First-principles data

According to HSE06 on r2SCAN geometries, a Zn atom (bonded to 4 O at 1.97 to 2.03 Å) in low-density non-crystalline InGaZnO4 (mass density 4.75 g/cm³) (sample 4, generated by quenching, no defect introduced) (remark: such values missed their lab check; a learned potential made the glass; the sign means little, as η is near 1) has a C_Q (e²qQ/h) of ⁶⁷Zn of -19.5 MHz.